Calculated properties

We ran detailed balance with unit sticking on rev-vdW-DF2 on a SiBr₄ surface species on tetragonal MoSi₂(110) with Mo and Si in the outermost layer (remark: this method missed its lab check on binding energies) and found that its log10 of the thermal desorption rate constant k_des in s⁻¹ at 200 °C is -9.9, its log10 of the thermal desorption rate constant k_des in s⁻¹ at 300 °C is -5.4 and its log10 of the thermal desorption rate constant k_des in s⁻¹ at 400 °C is -2.3.

We ran detailed balance with unit sticking on optB88-vdW//rev-vdW-DF2 on adsorbed Al(N(CH₃)₂)2[MeC(NMe)2] on the aluminum/nickel-terminated (110) surface of NiAl (Me-amd: N,N'-dimethylacetamidinate) (remark: the same calculation in rev-vdW-DF2 missed its lab check on binding energies) and found that its log10 of the thermal desorption rate constant k_des in s⁻¹ at 200 °C is -1.3, its log10 of the thermal desorption rate constant k_des in s⁻¹ at 300 °C is 3.1 and its log10 of the thermal desorption rate constant k_des in s⁻¹ at 400 °C is 6.1.

We ran detailed balance with unit sticking on r2SCAN+rVV10//rev-vdW-DF2 on atomic Cl adsorbed on Si-terminated C49-TiSi2(021) (axes a < c < b) (remark: the same calculation in rev-vdW-DF2 missed its lab check on binding energies) and found that its log10 of the thermal desorption rate constant k_des in s⁻¹ at 200 °C is -26.2, its log10 of the thermal desorption rate constant k_des in s⁻¹ at 300 °C is -19.1 and its log10 of the thermal desorption rate constant k_des in s⁻¹ at 400 °C is -14.1.

We ran detailed balance with unit sticking on r2SCAN+rVV10//rev-vdW-DF2 on AlHCl2 adsorbed on Al-terminated γ-TiAl(110) (remark: the same calculation in rev-vdW-DF2 missed its lab check on binding energies; the slab's lower magnetic state isn't used) and found that its log10 of the thermal desorption rate constant k_des in s⁻¹ at 200 °C is -5.2, its log10 of the thermal desorption rate constant k_des in s⁻¹ at 300 °C is -1.4 and its log10 of the thermal desorption rate constant k_des in s⁻¹ at 400 °C is 1.3.

When HCl adsorbed on Mo(110) is calculated with detailed balance with unit sticking on optB88-vdW//rev-vdW-DF2 (remark: the same calculation in rev-vdW-DF2 missed its lab check on binding energies; some starts fell apart, so it may be short-lived), the log10 of the thermal desorption rate constant k_des in s⁻¹ at 200 °C is 10.4, the log10 of the thermal desorption rate constant k_des in s⁻¹ at 300 °C is 11.0 and the log10 of the thermal desorption rate constant k_des in s⁻¹ at 400 °C is 11.3.

When Ir(C2H4)2Cp adsorbed on Ir(211) is calculated with detailed balance with unit sticking on r2SCAN+rVV10//rev-vdW-DF2 (remark: the same calculation in rev-vdW-DF2 missed its lab check on binding energies; some starts fell apart, so it may be short-lived), the log10 of the thermal desorption rate constant k_des in s⁻¹ at 200 °C is -26.0, the log10 of the thermal desorption rate constant k_des in s⁻¹ at 300 °C is -17.9 and the log10 of the thermal desorption rate constant k_des in s⁻¹ at 400 °C is -12.3.

We ran detailed balance with unit sticking on RPBE//rev-vdW-DF2 on CH3NHCHCH2 adsorbed on Rh(111) (remark: the same calculation in rev-vdW-DF2 missed its lab check on binding energies) and found that its log10 of the thermal desorption rate constant k_des in s⁻¹ at 200 °C is 11.5, its log10 of the thermal desorption rate constant k_des in s⁻¹ at 300 °C is 12.7 and its log10 of the thermal desorption rate constant k_des in s⁻¹ at 400 °C is 13.5.

When SiCl₃CH₃/W(110) is calculated with detailed balance with unit sticking on rev-vdW-DF2 (remark: this method missed its lab check on binding energies), the log10 of the thermal desorption rate constant k_des in s⁻¹ at 200 °C is 10.0, the log10 of the thermal desorption rate constant k_des in s⁻¹ at 300 °C is 11.0 and the log10 of the thermal desorption rate constant k_des in s⁻¹ at 400 °C is 11.7.

We ran detailed balance with unit sticking on rev-vdW-DF2 on CH2CHCHCCCH2 adsorbed on Al/Ir-terminated IrAl(110) (remark: this method missed its lab check on binding energies) and found that its log10 of the thermal desorption rate constant k_des in s⁻¹ at 200 °C is -15.5, its log10 of the thermal desorption rate constant k_des in s⁻¹ at 300 °C is -9.2 and its log10 of the thermal desorption rate constant k_des in s⁻¹ at 400 °C is -4.8.

We ran detailed balance with unit sticking on r2SCAN+rVV10//rev-vdW-DF2 on AlH(CH₃)F adsorbed on the Al/Rh-terminated RhAl(110) surface (remark: the same calculation in rev-vdW-DF2 missed its lab check on binding energies) and found that its log10 of the thermal desorption rate constant k_des in s⁻¹ at 200 °C is -14.7, its log10 of the thermal desorption rate constant k_des in s⁻¹ at 300 °C is -9.2 and its log10 of the thermal desorption rate constant k_des in s⁻¹ at 400 °C is -5.3.

We ran detailed balance with unit sticking on RPBE//rev-vdW-DF2 on cyclo-C(CHCH₂)CHCHCHCHCH adsorbed on Ru(0001) (remark: the same calculation in rev-vdW-DF2 missed its lab check on binding energies) and found that its log10 of the thermal desorption rate constant k_des in s⁻¹ at 200 °C is 5.3, its log10 of the thermal desorption rate constant k_des in s⁻¹ at 300 °C is 7.8 and its log10 of the thermal desorption rate constant k_des in s⁻¹ at 400 °C is 9.5.

We ran detailed balance with unit sticking on optB88-vdW//rev-vdW-DF2 on CH₃NCH₂(ads) on the mixed Ni–Si termination of NiSi(010) (unit cell edges b < a < c) (remark: the same calculation in rev-vdW-DF2 missed its lab check on binding energies) and found that its log10 of the thermal desorption rate constant k_des in s⁻¹ at 200 °C is -6.7, its log10 of the thermal desorption rate constant k_des in s⁻¹ at 300 °C is -2.4 and its log10 of the thermal desorption rate constant k_des in s⁻¹ at 400 °C is 0.6.

We ran detailed balance with unit sticking on RPBE//rev-vdW-DF2 on NH3 adsorbed on Pt(111) (remark: the same calculation in rev-vdW-DF2 missed its lab check on binding energies) and found that its log10 of the thermal desorption rate constant k_des in s⁻¹ at 200 °C is 9.9, its log10 of the thermal desorption rate constant k_des in s⁻¹ at 300 °C is 10.8 and its log10 of the thermal desorption rate constant k_des in s⁻¹ at 400 °C is 11.4.

We ran detailed balance with unit sticking on optB88-vdW//rev-vdW-DF2 on adsorbed CH₃CH₂CH₃ on Al-terminated θ-CuAl₂(001) (remark: the same calculation in rev-vdW-DF2 missed its lab check on binding energies) and found that its log10 of the thermal desorption rate constant k_des in s⁻¹ at 200 °C is 11.7, its log10 of the thermal desorption rate constant k_des in s⁻¹ at 300 °C is 12.2 and its log10 of the thermal desorption rate constant k_des in s⁻¹ at 400 °C is 12.5.

We ran detailed balance with unit sticking on r2SCAN+rVV10//rev-vdW-DF2 on SiHF₃ adsorbate on NbSi₂(101̄2), Si-terminated (remark: the same calculation in rev-vdW-DF2 missed its lab check on binding energies; some starts fell apart, so it may be short-lived) and found that its log10 of the thermal desorption rate constant k_des in s⁻¹ at 200 °C is 12.9, its log10 of the thermal desorption rate constant k_des in s⁻¹ at 300 °C is 13.1 and its log10 of the thermal desorption rate constant k_des in s⁻¹ at 400 °C is 13.3.

We ran detailed balance with unit sticking on RPBE//rev-vdW-DF2 on AlBrI₂ adsorbate on Al₃Ti(110), Al-terminated (remark: the same calculation in rev-vdW-DF2 missed its lab check on binding energies) and found that its log10 of the thermal desorption rate constant k_des in s⁻¹ at 200 °C is 4.0, its log10 of the thermal desorption rate constant k_des in s⁻¹ at 300 °C is 6.3 and its log10 of the thermal desorption rate constant k_des in s⁻¹ at 400 °C is 7.9.

When HCHO* on the Si-terminated RhSi(011) surface (MnP structure type, axes b < a < c) is calculated with detailed balance with unit sticking on rev-vdW-DF2 (remark: this method missed its lab check on binding energies), the log10 of the thermal desorption rate constant k_des in s⁻¹ at 200 °C is 0.8, the log10 of the thermal desorption rate constant k_des in s⁻¹ at 300 °C is 3.7 and the log10 of the thermal desorption rate constant k_des in s⁻¹ at 400 °C is 5.6.

We ran detailed balance with unit sticking on optB88-vdW//rev-vdW-DF2 on SiF₂ on tetragonal WSi₂(112) with Si termination (remark: the same calculation in rev-vdW-DF2 missed its lab check on binding energies) and found that its log10 of the thermal desorption rate constant k_des in s⁻¹ at 200 °C is -1.4, its log10 of the thermal desorption rate constant k_des in s⁻¹ at 300 °C is 1.8 and its log10 of the thermal desorption rate constant k_des in s⁻¹ at 400 °C is 4.0.

When Hacac adsorbed on Si-terminated CoSi2(111) (Hacac: acetylacetone (enol)) is calculated with detailed balance with unit sticking on rev-vdW-DF2 (remark: this method missed its lab check on binding energies), the log10 of the thermal desorption rate constant k_des in s⁻¹ at 200 °C is 10.3, the log10 of the thermal desorption rate constant k_des in s⁻¹ at 300 °C is 11.8 and the log10 of the thermal desorption rate constant k_des in s⁻¹ at 400 °C is 12.8.

We ran detailed balance with unit sticking on optB88-vdW//rev-vdW-DF2 on Al(Me-amd)(C2H5)2 adsorbed on Al-terminated RuAl(100) (Me-amd: N,N'-dimethylacetamidinate) (remark: the same calculation in rev-vdW-DF2 missed its lab check on binding energies) and found that its log10 of the thermal desorption rate constant k_des in s⁻¹ at 200 °C is 2.0, its log10 of the thermal desorption rate constant k_des in s⁻¹ at 300 °C is 5.5 and its log10 of the thermal desorption rate constant k_des in s⁻¹ at 400 °C is 7.9.

We ran detailed balance with unit sticking on optB88-vdW//rev-vdW-DF2 on N2O adsorbed on Co(0001) (remark: the same calculation in rev-vdW-DF2 missed its lab check on binding energies; some starts fell apart, so it may be short-lived) and found that its log10 of the thermal desorption rate constant k_des in s⁻¹ at 200 °C is 7.7, its log10 of the thermal desorption rate constant k_des in s⁻¹ at 300 °C is 9.2 and its log10 of the thermal desorption rate constant k_des in s⁻¹ at 400 °C is 10.2.

When C2H2 adsorbed on N-terminated ε-TaN(10-11) is calculated with detailed balance with unit sticking on rev-vdW-DF2 (remark: this method missed its lab check on binding energies), the log10 of the thermal desorption rate constant k_des in s⁻¹ at 200 °C is -21.1, the log10 of the thermal desorption rate constant k_des in s⁻¹ at 300 °C is -14.5 and the log10 of the thermal desorption rate constant k_des in s⁻¹ at 400 °C is -9.8.

We ran detailed balance with unit sticking on r2SCAN+rVV10//rev-vdW-DF2 on AlH₃ adsorbed on the Al/Co-terminated CoAl(110) surface (remark: the same calculation in rev-vdW-DF2 missed its lab check on binding energies; the slab's lower magnetic state isn't used) and found that its log10 of the thermal desorption rate constant k_des in s⁻¹ at 200 °C is -27.8, its log10 of the thermal desorption rate constant k_des in s⁻¹ at 300 °C is -20.2 and its log10 of the thermal desorption rate constant k_des in s⁻¹ at 400 °C is -15.0.

We ran detailed balance with unit sticking on r2SCAN+rVV10//rev-vdW-DF2 on SiHI₃ adsorbate on Mo₅Si₃(110), Si-terminated (remark: the same calculation in rev-vdW-DF2 missed its lab check on binding energies) and found that its log10 of the thermal desorption rate constant k_des in s⁻¹ at 200 °C is 8.3, its log10 of the thermal desorption rate constant k_des in s⁻¹ at 300 °C is 9.8 and its log10 of the thermal desorption rate constant k_des in s⁻¹ at 400 °C is 10.8.

We ran detailed balance with unit sticking on optB88-vdW//rev-vdW-DF2 on cyclo[C(CH2CH3)CH2CH2CH2CH] adsorbed on Si-terminated NiSi2(111) (remark: the same calculation in rev-vdW-DF2 missed its lab check on binding energies) and found that its log10 of the thermal desorption rate constant k_des in s⁻¹ at 200 °C is 6.7, its log10 of the thermal desorption rate constant k_des in s⁻¹ at 300 °C is 8.8 and its log10 of the thermal desorption rate constant k_des in s⁻¹ at 400 °C is 10.3.

We ran detailed balance with unit sticking on rev-vdW-DF2 on SiCl3N(C(CH3)(NCH3))(CH3) adsorbed on Si-terminated IrSi(011) (axes b < a < c) (remark: this method missed its lab check on binding energies; a lower, chelated state may have been missed) and found that its log10 of the thermal desorption rate constant k_des in s⁻¹ at 200 °C is 5.7, its log10 of the thermal desorption rate constant k_des in s⁻¹ at 300 °C is 8.1 and its log10 of the thermal desorption rate constant k_des in s⁻¹ at 400 °C is 9.8.

We ran detailed balance with unit sticking on RPBE//rev-vdW-DF2 on TaI3 adsorbed on Al-terminated Al3Ta(110) (remark: the same calculation in rev-vdW-DF2 missed its lab check on binding energies) and found that its log10 of the thermal desorption rate constant k_des in s⁻¹ at 200 °C is -15.4, its log10 of the thermal desorption rate constant k_des in s⁻¹ at 300 °C is -9.5 and its log10 of the thermal desorption rate constant k_des in s⁻¹ at 400 °C is -5.5.

When CFCOH adsorbed on Cu(111) is calculated with detailed balance with unit sticking on rev-vdW-DF2 (remark: this method missed its lab check on binding energies), the log10 of the thermal desorption rate constant k_des in s⁻¹ at 200 °C is -9.9, the log10 of the thermal desorption rate constant k_des in s⁻¹ at 300 °C is -5.0 and the log10 of the thermal desorption rate constant k_des in s⁻¹ at 400 °C is -1.6.

We ran detailed balance with unit sticking on rev-vdW-DF2 on Al(C2H5)2Cp adsorbed on Al/Sc-terminated Al3Sc(111) (remark: this method missed its lab check on binding energies) and found that its log10 of the thermal desorption rate constant k_des in s⁻¹ at 200 °C is 2.7, its log10 of the thermal desorption rate constant k_des in s⁻¹ at 300 °C is 5.7 and its log10 of the thermal desorption rate constant k_des in s⁻¹ at 400 °C is 7.7.

When NHNH adsorbed on the Hf/N-terminated HfN(100) surface is calculated with detailed balance with unit sticking on r2SCAN+rVV10//rev-vdW-DF2 (remark: the same calculation in rev-vdW-DF2 missed its lab check on binding energies; the program warned about an electronic state), the log10 of the thermal desorption rate constant k_des in s⁻¹ at 200 °C is -19.7, the log10 of the thermal desorption rate constant k_des in s⁻¹ at 300 °C is -13.4 and the log10 of the thermal desorption rate constant k_des in s⁻¹ at 400 °C is -8.9.

When NH₃ adsorbed on Ru/Si-terminated CsCl-type RuSi(110) is calculated with detailed balance with unit sticking on rev-vdW-DF2 (remark: this method missed its lab check on binding energies), the log10 of the thermal desorption rate constant k_des in s⁻¹ at 200 °C is 5.8, the log10 of the thermal desorption rate constant k_des in s⁻¹ at 300 °C is 7.4 and the log10 of the thermal desorption rate constant k_des in s⁻¹ at 400 °C is 8.5.

We ran detailed balance with unit sticking on r2SCAN+rVV10//rev-vdW-DF2 on N2 adsorbed on Si-terminated TiSi(210) (axes b < c < a) (remark: the same calculation in rev-vdW-DF2 missed its lab check on binding energies) and found that its log10 of the thermal desorption rate constant k_des in s⁻¹ at 200 °C is 8.3, its log10 of the thermal desorption rate constant k_des in s⁻¹ at 300 °C is 9.4 and its log10 of the thermal desorption rate constant k_des in s⁻¹ at 400 °C is 10.2.